Task: estimate the DFT (PBEsol) result for a tantalum interstitial (Ta_i) in 4H-silicon carbide (4H polytype, charge +3) (remark: from a small supercell, whose images affect the defect strongly).
Answer: distance from Ta to C (the nearest C) 1.93 Å, stretching force constant between Ta and C (the nearest C) 21.2 eV/Å², distance from Ta to C (the 2nd to 3rd nearest C) 2.18 Å, stretching force constant between Ta and C (the 2nd to 3rd nearest C) 10.8 eV/Å², distance from Ta to Si (the nearest Si) 2.29 Å and stretching force constant between Ta and Si (the nearest Si) 16.2 eV/Å²